the study of adsorption in BEEF-vdW (on RPBE's structures) gives a (0001)-oriented Hf2 N3 Sc1 surface (space group P3̄m1) a BEEF-vdW ensemble uncertainty in the H adsorption energy of 0.12 eV.